the (110) orthorhombic ordered Ge0.5Si0.5O2 surface in C2221, #20 (10.0 Å film) was studied in PBEsol, where its electron affinity χ equals 4.32 eV.